{"compound": "cyclo[C(CHC)CCHCHCH]* → cyclo[C(CHC)CCCHCH]* + H* on Ru(0001)", "method": "rev-vdW-DF2", "remark": "this method missed its lab check", "activation barrier relative to the adsorbed reactant [eV]": 0.65}
{"compound": "Al(CH3)3F* → Al(CH3)3* + F* on Mo(111)", "method": "optB88-vdW//rev-vdW-DF2", "remark": "the same calculation in rev-vdW-DF2 missed its lab check; the saddle is mainly another motion than the bond's breaking", "activation barrier relative to the adsorbed reactant [eV]": 0.25}